Crystal & Space group & System & Theory & Remark & Formation energy E$_{f}$ [eV] \\
\hline
Ni$_{2}$ScAsO$_{6}$ & R3 & neutral vacancy on the Ni sublattice (site 1 of 2), 40-atom cell, from the pure elements & DFT-r2SCAN & doubtful: it includes the strain energy of another functional's geometry & 3.70 \\